Calculated properties

| formula | space group | method | remark | highest-frequency Γ mode without LO–TO splitting [cm^-1] |
|---|---|---|---|---|
| BiSb3Se4Te2 | Pm | SevenNet-l3i5+D3(BJ) (machine-learned potential) | without LO-TO splitting | 186 |